DFT results

| Compound | Theory | Remark | Surface reaction energy ΔE, each adsorbate in its own cell [eV] |
|---|---|---|---|
| transfer of one N(CH3)2 ligand from adsorbed Al(N(CH3)2)(C2H5) to the Al-terminated γ-TiAl(110) surface to leave adsorbed Al(C2H5) | rev-vdW-DF2 | this method puts whole depositions too far uphill | 0.20 |